compound  symmetry  system  theory  remark  result
Ni3SnTe4  P63/mmc  -  r2SCAN+rVV10  -  theoretical density 7.82 g/cm3; E_hull (compound itself excluded from the hull) 61 meV per atom; cohesive energy 3.74 eV per atom; density of states at the Fermi level 0.53 per eV per atom
hexagonal MgC₂  P6/mmm  -  DFT (r2SCAN)  -  total magnetic moment per atom 0.0 μB/atom
tetragonal ZrMoO₄  I4₁/amd  -  r2SCAN+U  -  total magnetic moment per atom 0.3 μB/atom
orthorhombic CrSbO₄  Pna2₁  -  r2SCAN+U  -  computed bandgap 1.7 eV
monoclinic Ba₂CuCoN₂  P2/c  -  DFT (r2SCAN)  -  largest site-resolved magnetic moment 1.45 μ_B; magnetization 0.00 T; E(lowest non-FM order) − E(FM) -219 meV per magnetic atom
orthorhombic MoBr₂F₂  Cmce  -  r2SCAN+U+rVV10  -  bulk modulus 21 GPa
trigonal LaZrO₂  P-3m1  -  DFT (r2SCAN)  -  total magnetic moment per atom 0.0 μB/atom
rhombohedral MgSc₂ZrO₆  R3  -  DFT (r2SCAN)  -  computed bandgap 4.9 eV
Sc2VTe5  C2/m  -  r2SCAN+rVV10  the magnetic order is undecided  largest site-resolved magnetic moment 1.74 μ_B; magnetization 0.07 T; abs((N_↑ − N_↓)/(N_↑ + N_↓)) at EF 46 %; E(lowest non-FM order) − E(FM) 2 meV per magnetic atom
triclinic BiVTcO₆  P1  -  hybrid DFT (HSE06)  -  cell volume per atom 15 Å³ per atom
tetragonal Ba₃Sc₂V₂As₂O₅  I4/mmm  -  DFT (r2SCAN)  -  bulk modulus 89 GPa
orthorhombic TlTiF₅  Pnma  -  r2SCAN+rVV10  -  bulk modulus 27 GPa
trigonal Li₇Ni₂N₃  P-3m1  double counting: fixed, bands: r2scan, kelvin: 600  r2SCAN+DMFT at 600 K with a fixed double counting, paramagnetic  -  band gap of the paramagnetic state from DMFT 0.0 eV; largest long-lived local moment along one axis in paramagnetic DMFT 0.52 μ_B; largest single-axis instantaneous local moment from dynamical mean-field theory 1.08 μ_B
chlormanganokalite (K₄MnCl₆)  -  (05-54) facet  r2SCAN+U+rVV10  -  E_surf 0.3 J/m2
BaGdO  P4/nmm  -  DFT (r2SCAN)  -  theoretical density 4.88 g/cm3; cohesive energy 4.99 eV per atom; density of states at the Fermi level 0.28 per eV per atom
trigonal Ga₃Bi₅  P3m1  -  r2SCAN+rVV10  -  cell volume per atom 33 Å³ per atom
rhombohedral La₂CuAlO₆  R32  -  r2SCAN+U  -  G 79 GPa; modulus of elasticity 208 GPa
orthorhombic NH₄FeMo₂O₈  Pnma  -  r2SCAN+U  -  largest site-resolved magnetic moment 4.03 μ_B; magnetization 0.00 T; E(lowest non-FM order) − E(FM) -3 meV per magnetic atom
monoclinic FeWBr₃Cl₃  Cc  -  r2SCAN+U+rVV10  -  G 10 GPa; modulus of elasticity 24 GPa
L12 Mn₃Ge  Pm-3m  -  DFT (r2SCAN)  -  formation energy -0.1 eV per atom
trigonal ZnTa₂N₄  P-3m1  -  DFT (r2SCAN)  -  theoretical density 8.64 g/cm3; E_hull (compound itself excluded from the hull) 232 meV per atom; cohesive energy 6.01 eV per atom
tetragonal MoGa₂Si  P4/nmm  -  DFT (r2SCAN)  -  total magnetic moment per atom 0.0 μB/atom
Na3TmSb2  Ia-3  -  DFT (r2SCAN)  -  cell volume per atom 32 Å³ per atom
SrMn3O4  P-43m  (211) surface  DFT (r2SCAN)  -  E_surf 0.8 J/m2